Calculated properties

formula, space group, case, functional, remark, defect formation energy [eV]
AsMnOZn, P4/nmm, "neutral O_i center, relative to the pure elements, supercell of 32 atoms", DFT (PBEsol), doubtful, -0.69
In3Ga5P8 (indium gallium phosphide), Amm2, "neutral Li_i center, relative to the pure elements, supercell of 32 atoms", DFT-LDA, doubtful: it includes the strain energy of another functional's geometry, 0.15
Nb7Mo, P4/mmm, "neutral Nb vacancy (site 1 of 4), 32-atom cell, Mo-rich", HSE06 hybrid DFT, doubtful: it includes the strain energy of another functional's geometry, 3.13
CCl6SeSr6, P4/mmm, "neutral v_Cl center (site 1 of 3), relative to the pure elements, supercell of 28 atoms", DFT (PBEsol), -, 4.49
Cu2Se3Si, Imm2, "neutral Se_Cu center, relative to the pure elements, supercell of 30 atoms", DFT (PBEsol), -, 1.78
Ga5Al2P7 (gallium aluminum phosphide), Cm, "neutral Ga_P center (site 4 of 7), relative to the pure elements, supercell of 42 atoms", DFT (PBEsol), -, 2.94
Mo3Nb2S7Se3, -, "neutral v_S center (site 6 of 7) in a sheet, relative to the pure elements, supercell of 30 atoms", HSE06 hybrid DFT, doubtful: it includes the strain energy of another functional's geometry, 3.14
Al2HgSeTe3, P1, "neutral v_Te center (site 1 of 3), relative to the pure elements, supercell of 35 atoms", revTPSS, doubtful: it includes the strain energy of another functional's geometry, 1.87
MnPd5Bi, P4/mmm, "neutral Pd vacancy (12-fold site), 28-atom cell, from the pure elements", r2SCAN meta-GGA, -, 1.62
intermetallic PtAu3, C2/m, "neutral v_Au center (site 2 of 3), 32-atom supercell, Pt-rich conditions", DFT (PBEsol), -, 1.11
Ga6AlSb7 (gallium aluminum antimonide), R3, "neutral Al_Ga center (site 2 of 2), relative to the pure elements, supercell of 28 atoms", DFT-LDA, doubtful: it includes the strain energy of another functional's geometry, -0.05
La4PdSn3, Pmm2, "neutral Sn-on-La antisite (next to 2 La, 2 Pd and 5 Sn), 32-atom cell, from the pure elements", DFT (PBEsol), -, 1.61